When Ta3ZrSi3Ge (Pm) is calculated with HSE06 hybrid DFT, the density of states N(E) averaged over approximately E_F ± 0.2 eV is 0.379 states/eV per atom.
We ran HSE06 hybrid DFT on Fr3HF2 (P-3m1) and found that its theoretical bandgap energy is 3.53 eV.
We ran SevenNet-l3i5 (machine-learned potential) on Mn2Au7 (P-31m) (remark: not the ground state) and found that its elastic constant C44 is 16.78 GPa, its Hill-averaged Poisson ratio is 0.445, its longitudinal acoustic velocity (polycrystalline average) is 2.697 km s⁻¹, its aggregate shear-wave velocity V_S is 0.848 km s⁻¹ and its Debye temperature from elastic constants is 111.9 K.
We ran DFT (PBEsol) on Ir4FeLa2Ge3 (P-4m2) (remark: not the ground state) and found that its lowest ω_opt(Γ) (< 0 if imaginary) is 61.81 cm^-1.
We ran HSE06 hybrid DFT on CrVTi3N5 (R3m) (+2% equibiaxial strain in (0001), other strain components zero) and found that its density of states N(E) averaged over approximately E_F ± 0.2 eV is 0.213 states/eV per atom, its spin polarization around the Fermi energy is -28.82 % and its largest atomic spin magnetic moment is 2.558 Bohr magnetons.
We ran vdW-DF on Al4GaAs5 (I-4m2) (remark: doubtful) and found that its electron effective mass m* is 0.19 m_0.
When CrNb2Ta3C6 (P3m1) (-3% [1-100] uniaxial strain) is calculated with DFT (PBEsol), the density of states N(E) averaged over approximately E_F ± 0.4 eV is 0.405 states/eV per atom, the spin polarization around the Fermi energy is 16.27 %, the largest atomic spin magnetic moment is 1.549 Bohr magnetons, the E(ε) − E(0) is 14.80 meV atom⁻¹ and the uniaxial tensile stress (negative in compression) is -14.79 GPa.
When Cs2Ag2ZrSe4 (C2) is calculated with r2SCAN meta-GGA, the crystallographic density D_x is 5.026 g/cm³, the mean nearest-neighbour distance is 2.777 Å, the lattice constant a is 12.35 Å, the lattice parameter b is 12.80 Å, the lattice constant c is 8.021 Å and the ∠(a, c) of the conventional cell is 112.1 °.